Computed values

Within r2SCAN meta-GGA, the PrNi4Ru(010) surface (Cmmm) is found to have a surface energy γ of 1.99 J m⁻². The (130) surface of CuHg2Cd8MoTe8Se4 (Cm) was studied in r2SCAN+rVV10, where its surface energy γ equals 0.33 J m⁻².